{"formula": "orthorhombic ZrNb2Co4Ge4", "sg": "No. 71", "xc": "SevenNet-0 (machine-learned potential)", "shear modulus (Hill average) [GPa]": 43.09, "Young's modulus (Hill average) [GPa]": 119.0, "highest zone-centre vibration of the computed cell [cm⁻¹]": 256.6, "energy of mixing from Nb3Co4Ge4 and Zr3Co4Ge4 in the Immm structure [meV/atom]": -21.61, "Poisson's ratio (Hill average)": 0.380, "longitudinal speed of sound in a polycrystal [km/s]": 5.163}
{"formula": "cubic CaLaCuGa (110) surface", "sg": "No. 216", "case": "10.2-Å-thick slab", "xc": "r2SCAN+SOC", "work function [eV]": 3.01}
{"formula": "trigonal CdZn5SSe5", "sg": "No. 156", "case": "indium-for-zinc substitution (site 1 of 5), 1 of 15 replaced", "xc": "r2SCAN", "substitution energy [eV]": 1.52}
{"formula": "monoclinic At2Br", "sg": "No. 5", "case": "ultrathin sheet, 2-layer stack", "xc": "LDA", "ionization energy [eV]": 6.15}
{"formula": "trigonal RbKPdC2", "sg": "No. 156", "case": "boron-for-carbon substitution (site 2 of 2), 1 of 12 replaced", "xc": "HSE06", "theoretical gap between filled and empty levels [eV]": 0.000}
{"formula": "hexagonal Nb4InC2P (11-20) surface", "sg": "No. 187", "case": "6.4-Å-thick slab", "xc": "r2SCAN", "surface energy [J/m²]": 2.42}
{"formula": "orthorhombic LiUFe4P4", "sg": "No. 65", "xc": "PBEsol", "bulk modulus [GPa]": 189}
{"formula": "hexagonal InGaO3", "sg": "P63/mmc", "case": "Ru substituting for In, 1 in 6", "xc": "PBEsol", "lattice constant a [Å]": 3.312, "lattice constant c [Å]": 11.98, "mean distance from the doped site to its 6 nearest neighbours [Å]": 2.039, "change in volume per atom [%]": -1.403}